First-principles data

formula	case	theory	remark	result
amorphous SiO2 with 2.1 OSiMe3 and 2.1 OH per nm²	surface C atom (bonded to 3 H, and to Mo of the adsorbate; 1.0 Å below the adsorbate-free surface's top heavy atom) beside reacted MoF6 (split into CH3F5Mo (with CH3 from the slab, with no bond to the surface) and F (on Si)), coverage 0.69 per nm²	r2SCAN+rVV10	one small patch, and a learned potential made the glass; the surface is metastable, as it has a lower form; other products may be lower	minimum C–H bond length 1.08 Å; maximum bond distance r_max(C–H) 1.09 Å; d(C–Mo_ads) 2.13 Å
Mo(110)-(2×1) with 0.5 ML of O in threefold hollow sites	C atom (bonded to 3 H and Al; one of 2 alike) of intact adsorbed AlMe2Cl, adsorbed at an areal density of 0.89/nm²	r2SCAN+rVV10	at best metastable, as a reacted form is lower	minimum C–H bond length 1.09 Å; maximum bond distance r_max(C–H) 1.10 Å; carbon–aluminum bond length 1.94 Å; vertical position with respect to the top non-H surface atom prior to adsorption 2.9 Å
a-Al2O3 with OH coverage of 7.2 nm⁻²	C atom (bonded to 2 H, N and C; one of 2 alike) of intact adsorbed HNEt2, adsorbed at an areal density of 0.90/nm²	r2SCAN+rVV10	one small patch, and a learned potential made the glass; the surface is metastable, as it has a lower form	minimum C–H bond length 1.09 Å; maximum bond distance r_max(C–H) 1.10 Å; carbon–nitrogen bond length 1.50 Å; d(C–C) 1.51 Å; vertical position with respect to the top non-H surface atom prior to adsorption 1.1 Å
bare Ru(0001)	C atom (in CH3; bonded to 3 H, and to 3 Ru of the surface) of reacted Hf(MeCp)2Me(OMe) (split into C13H17HfO (on Ru) and CH3 (on Ru)), coverage 0.63 per nm²	r2SCAN+rVV10	other products may be lower	minimum C–H bond length 1.11 Å; maximum bond distance r_max(C–H) 1.12 Å; minimum adsorbate–substrate bond length d(C–Ru) 2.22 Å; max. C-Ru bond length (adsorbate-substrate) 2.33 Å; vertical position with respect to the top non-H surface atom prior to adsorption 1.7 Å